Task: estimate the DFT-LDA result for Hf2TaS5Te [P3m1].
Answer: average DOS within approximately ±0.2 eV of the Fermi level 0.370 states/eV per atom

Q: What does DFT (r2SCAN) give for Ni3AuSn2Sb [Cm] (+3% biaxial strain in the (001) plane, other dimensions held)?
A: The average DOS within approximately ±0.2 eV of the Fermi level is 0.478 states/eV per atom, the E_strained − E_unstrained is 22.05 meV atom⁻¹ and the average in-plane normal stress (+ tensile, − compressive) is 6.229 GPa.

Q: What does DFT (r2SCAN) give for V4RhPt [F-43m]?
A: The ΔE_f is -0.3 eV atom⁻¹.

Q: What does hybrid DFT (HSE06) give for SbAsSe [P4/nmm]?
A: The average DOS within approximately ±0.2 eV of the Fermi level is 0.289 states/eV per atom.